Simulation summary

r²SCAN+rVV10 and r²SCAN gives rhombohedral CsGeBr3 (No. 160) (remark: signs depend on the cell's orientation) a piezoelectric stress coefficient e15 of -0.35 C m⁻², a piezoelectric stress coefficient e22 of 0.14 C m⁻², a piezoelectric stress coefficient e31 of -0.39 C m⁻² and a piezoelectric stress coefficient e33 of -0.65 C m⁻².
r²SCAN predicts that RhCu2F6 (No. 58) (temperature: 300 K) has a median group velocity of heat-carrying phonons along the direction of lowest thermal conductivity of 1.3 km s⁻¹ and a median heat-carrier lifetime in the least thermally conductive direction of 7.5 ps.
r²SCAN gives SnAg3P7 (No. 11) an rms atomic displacement of silver per Cartesian direction at 0 K of 0.044 Å, an rms atomic displacement of tin per Cartesian direction at 0 K of 0.038 Å and an rms atomic displacement of phosphorus per Cartesian direction at 0 K of 0.048 Å.
r²SCAN + spin-orbit coupling predicts that n-type carriers in ZnBa2Si2O7 (No. 15) has a thermopower S with 1e+18 carriers/cm³ at 600 K of -476 μV K⁻¹, a thermopower S with 1e+19 carriers/cm³ at 600 K of -281 μV K⁻¹ and a thermopower S with 1e+20 carriers/cm³ at 600 K of -112 μV K⁻¹.
r²SCAN+rVV10 predicts that YBr3 (R-3) (at 300 K) has a phonon thermal conductivity along the a axis of 1.1 W/(m·K), a lattice thermal conductivity along the b axis of 1.1 W/(m·K) and a κL along c of 0.42 W/(m·K).
HSE06 gives the Al 2p3/2 core level of AlGa7As8 (No. 216) an electron binding energy with the valence band edge Ev taken as zero of 72.87 eV.
r²SCAN+rVV10 and r²SCAN gives AlCa3Na3Sb4 (No. 186) an average ħω_LO of 23 meV.
r²SCAN predicts that α-Zr2O9P2 (temperature: 300 K) has a 50% thermal conductivity accumulation frequency at 100 nm grain size of 79 cm^-1 and a 90% thermal conductivity accumulation frequency at 100 nm grain size of 201 cm^-1.